Calculated properties

crystal; case; functional; remark; result
gaseous Pd(hfac)2⁺; cation of: bis(hexafluoroacetylacetonato)palladium; ωB97M-V//ωB97X-D3(BJ); -; multiplicity of the most stable spin state 2
In-Zn-O in the amorphous phase (In:Zn at. ratio 2:1); "Zn atom (neighbours O at 1.81, 1.86 and 1.98 Å; nearest metal Zn at 2.86 Å; 2.28 Å from the defect) at an O vacancy (charge +2; the missing O was bonded to 1 In and 3 Zn; nearest metals Zn at 2.0 Å, Zn at 2.0 Å, Zn at 2.3 Å, In at 2.7 Å and In at 3.3 Å)"; r²SCAN; "such values missed their lab check; a learned potential made the glass"; "⁶⁷Zn quadrupole coupling constant (C_Q) 50.8 MHz; electric-field-gradient (EFG) asymmetry η 0.76"
Co substituting for Si at the coincidence interface of B20 CoSi(001) with Ta-terminated WC-type TaN(0001); antisite coverage of 1 per 1.54 nm², lattice matching 8:21 (surface cells), θ = 0°, ε(TaN) = -0.5%, -1.5%; PBEsol; "not checked against measurements; an idealized interface, with no sites tried inside the TaN; the interface was relaxed in a higher electronic state"; minimum segregation energy over all sites, relative to a substitutional site in bulk CoSi (negative if bound) -1.16 eV
a single Mo adatom on W(110) with Au in a quarter of its top layer; -; transition-state theory on PBEsol with r2SCAN+rVV10's prefactor; "not checked against measurements; the added element's arrangement is assumed"; "Γ_hop per path in the easiest direction at 25 °C 3.5e-15 s⁻¹; Γ_hop per path in the easiest direction at 100 °C 1e-09 s⁻¹; Γ_hop per path in the easiest direction at 250 °C 0.0018 s⁻¹; Γ_hop per path in the easiest direction at 400 °C 5.0 s⁻¹"